EuNi₂Si₂ [I4/mmm]; DFT-r2SCAN; average Bader volume of Eu 17.3 Å³; average Bader volume of Ni 14.1 Å³; average Bader volume of Si 16.2 Å³
ScMg4Pd15 [P4/mmm]; DFT-r2SCAN; average Bader volume of Sc 9.8 Å³; average Bader volume of Mg 5.4 Å³; average Bader volume of Pd 18.3 Å³
Cr₂IrAl₂B₂ [Cmmm]; DFT-r2SCAN; average Bader volume of Cr 10.2 Å³; average Bader volume of Ir 24.7 Å³; average Bader volume of Al 4.7 Å³; average Bader volume of B 9.4 Å³
C₁₁H₆ClN₄O₃Re [P1̄]; r²SCAN+rVV10; average Bader volume of Re 13.8 Å³; average Bader volume of C 9.5 Å³; average Bader volume of O 19.0 Å³; average Bader volume of N 13.9 Å³; average Bader volume of H 5.7 Å³; average Bader volume of Cl 33.3 Å³
Sr₂Ag₃AuZn₄ [P4̄m2]; DFT-r2SCAN; average Bader volume of Sr 19.8 Å³; average Bader volume of Ag 25.3 Å³; average Bader volume of Au 27.2 Å³; average Bader volume of Zn 18.3 Å³
La₅AlTe₄ [I4/m]; r²SCAN+rVV10; average Bader volume of La 25.4 Å³; average Bader volume of Al 40.2 Å³; average Bader volume of Te 42.7 Å³
BiGeTeO₆ [P3̄1c]; DFT-r2SCAN; average Bader volume of Bi 18.3 Å³; average Bader volume of Ge 6.2 Å³; average Bader volume of Te 11.5 Å³; average Bader volume of O 13.8 Å³
K₂Zn₃SnAs₄ [Cm]; r²SCAN+rVV10; average Bader volume of K 21.4 Å³; average Bader volume of Zn 16.3 Å³; average Bader volume of Sn 24.0 Å³; average Bader volume of As 32.5 Å³